Computed values

[r²SCAN+rVV10] BiIn2Zn (P4/mmm, tetragonal): nearest-neighbour bond length d(Zn–In) = 2.99 Å, dNN(Bi–Bi) = 3.37 Å
[DFT (r2SCAN)] Cr2WV6 (P-1, triclinic): dNN(V–V) = 2.49 Å, nearest-neighbour bond length d(V–Cr) = 2.52 Å, dNN(W–W) = 2.59 Å
[DFT (r2SCAN)] Cu5Pd5Sr2 (Pmmm, orthorhombic): dNN(Cu–Cu) = 2.57 Å, nearest-neighbour bond length d(Pd–Cu) = 2.59 Å, nearest-neighbour bond length d(Sr–Pd) = 2.95 Å
[DFT (r2SCAN)] CePS (Pnma, orthorhombic): dNN(P–P) = 2.23 Å, nearest-neighbour bond length d(Ce–S) = 2.85 Å
[DFT (r2SCAN)] Zn2Pd2Mg (P4/mbm, tetragonal): nearest-neighbour bond length d(Pd–Zn) = 2.53 Å, nearest-neighbour bond length d(Mg–Zn) = 2.86 Å
[DFT (r2SCAN)] V3Ti (Cmcm, orthorhombic): dNN(V–V) = 2.62 Å, nearest-neighbour bond length d(Ti–V) = 2.64 Å
[DFT (r2SCAN)] W3MnB4 (Pmm2): dNN(B–B) = 1.84 Å, nearest-neighbour bond length d(Mn–B) = 2.22 Å, nearest-neighbour bond length d(W–B) = 2.29 Å
[DFT (r2SCAN)] Cu3Bi4CaO12 (Im-3, cubic): nearest-neighbour bond length d(Cu–O) = 1.95 Å, nearest-neighbour bond length d(Bi–O) = 2.22 Å, nearest-neighbour bond length d(Ca–O) = 2.86 Å